Computed values

We ran transition-state theory on r2SCAN+rVV10 on one O₂ molecule on isolated monolayer h-BN perforated by a ten-atom, two-ring pore with 8 edge atoms each passivated by one H (the relaxed defect's two sides differ, and one is called the upper) (remark: not checked against measurements; the molecule can also react with the sheet; rough, by a factor of ten or more; no tunnelling) and found that its log10 of the rate of crossing the barrier through the sheet in s⁻¹ (per opening, from the gas at 1 bar, 25 °C) is 5.1, its log10 of the prefactor for crossing the barrier through the sheet in s⁻¹ (per opening, from the gas at 1 bar, 25 °C) is 5.9, its log10 of the rate of crossing the barrier through the sheet in s⁻¹ (per opening, from the gas at 1 bar, 400 °C) is 6.1 and its log10 of the prefactor for crossing the barrier through the sheet in s⁻¹ (per opening, from the gas at 1 bar, 400 °C) is 6.4.
When one H atom on freestanding graphene with an SW defect is calculated with transition-state theory on RPBE-D3(0) on r2SCAN+rVV10 geometries (remark: not checked against measurements; bonds of the sheet break open; the atom probably desorbs more easily than it passes; rough, by a factor of ten or more; no tunnelling), the log10 of the rate of crossing the barrier through the sheet in s⁻¹ (from where it lands, 25 °C) is -39.8 and the log10 of the rate of crossing the barrier through the sheet in s⁻¹ (from where it lands, 400 °C) is -10.2.